First-principles data

Experimentally, Mg2SiO4 (forsterite, olivine, Pnma) at ambient pressure has a band gap of 8.8 eV (approximate). HSE06@PBE gives Mg2SiO4 [I4/mmm] (at 2.5 GPa) a computed bandgap of 5.36 eV.